First-principles data

Within r2SCAN meta-GGA, orthorhombic Ga<sub>4</sub>CuRu (Pmmm, orthorhombic) (remark: doubtful: it includes the strain energy of another functional's geometry) is found to have an E<sub>form</sub> of -0.2 eV per atom.
Within MACE-MPA-0 (machine-learned potential), monoclinic GeSn<sub>2</sub>N<sub>4</sub> (P2<sub>1</sub>/m, monoclinic) (-2% uniaxial strain parallel to [001]) is found to have an average volume per atom of 15 Å³/atom.
tetragonal NbTaSe<sub>8</sub> (P422, tetragonal) was studied in DFT (PBE), where its E<sub>form</sub> equals -0.5 eV per atom.
Within GFN1-xTB (tight binding), trigonal AlB<sub>3</sub>N<sub>2</sub>P<sub>2</sub> (P3m1, trigonal) (remark: doubtful: the gap is so narrow that the bands may be crossed or inverted) is found to have a calculated band gap of 0.1 eV.